DFT results

When MgGa2Te4 in I-42m is calculated with r²SCAN, of the electrons alone, at long wavelengths, the optical birefringence is 0.111 and the refractive index is 2.837.

We ran r2SCAN meta-GGA on Na2UTe2O10 in C2/m, #12 and found that its atomic volume is 13.9 Å³ per atom.

We ran r²SCAN+rVV10 on KBa2SnS4Cl in I4/mcm, #140 and found that its highest zone-centre vibrational wavenumber excluding the longitudinal-optical (LO) shift is 390 cm-1, its wavenumber of the most intense Raman band in the 120–400 cm⁻¹ region is 383 cm-1, its Raman scattering efficiency of the strongest peak in the 120–400 cm⁻¹ range is 669.3 10⁻⁹ per cm and steradian, its differential Raman cross-section per unit volume summed over all non-LO lines between 120 and 400 cm⁻¹ is 1150.9 10⁻⁹ per cm and steradian and its area of the most intense Raman band in the 120–400 cm⁻¹ range as a percentage of the full-spectrum area is 45 %.

When Zr5Ga3 in P63/mcm is calculated with r2SCAN meta-GGA, the r.m.s. velocity on the Fermi surface is 2.42 10⁵ m/s.

We ran phonons alone in PBEsol, at 300 K on NaPd2 in Fd-3m and found that its electron mean free path λ (300 K) is 13.8 nm.

When Na2SO3 in P-3, #147 is calculated with HSE06 hybrid DFT, the calculated electronic band gap is 6.45 eV.

When CaPt3P in P4mm is calculated with DFT (PBEsol), the ω_log is 13.0 meV, the London penetration depth λ_L in the clean limit is 51 nm, the ξ_clean is 212 nm, the superconducting gap anisotropy on the Fermi surface is 46 % and the electron–phonon coupling constant times mean square phonon energy is 214 meV².

We ran r2SCAN meta-GGA on Y2Be3Si6O18 in P6/mcc, #192 (remark: without LO-TO splitting) and found that its highest phonon wavenumber at q = 0 (without LO–TO splitting) is 1189 cm-1.